Calculated properties

Crystal  Space group  System  Method  Remark  Calculated largest gap near EF [eV]
InScS3  Cc  P substitutional on S (next to 2 In and 1 Sc), sublattice concentration 1/18  DD-r²SCANH  doubtful  1.776